Calculated properties

Ca-site co-substituted CaTiO3 perovskite (1 Bi + 1 Na, 8-f.u. cell), lowest-energy configuration found, zero stress, space group Pm, pseudocubic axes with a ≤ b ≤ c | r²SCAN+rVV10 (remark: not checked against measurements; the perovskite cell's tilts and polarity may come from its cation order; includes local shifts around the defects) | mean Ti polar displacement ⟨u_a⟩ 0.000 Å | mean polar displacement Δ_Ti along b 0.024 Å | average c-axis polar displacement of titanium atoms 0.061 Å
(Er, F) co-doped rutile TiO2 with 1 Er replacing Ti and 1 F replacing O in 8 formula units, most stable configuration found, cell and ions fully relaxed, Cm symmetry, ideal rutile axes (a ≤ b) | DFT-LDA (remark: not checked against measurements; functionals disagree on how polar it is; undoped rutile TiO2 comes out much too soft; includes local shifts around the defects) | mean Ti polar displacement ⟨u_a⟩ 0.034 Å | mean polar displacement Δ_Ti along b 0.034 Å